Within r2SCAN+U, quasi-harmonic to first order, cubic perovskite KNiF3 is found to have a mean linear thermal expansion at 300 K by r2SCAN+U of 14.7 10⁻⁶/K, a mean linear thermal expansion from 300 to 1000 K by r2SCAN+U of 16.4 10⁻⁶/K, a mean Grüneisen parameter at 300 K by r2SCAN+U of 1.34 and a thermal pressure coefficient at 300 K by r2SCAN+U of 3.77 MPa/K. As measured, it has a linear thermal expansion coefficient of 16.8 10⁻⁶/K (cubic, single crystal, 275.3 K, from smoothed lattice parameters, X-ray lattice parameter) and a Grüneisen parameter of 1.386 (perovskite, 298 K).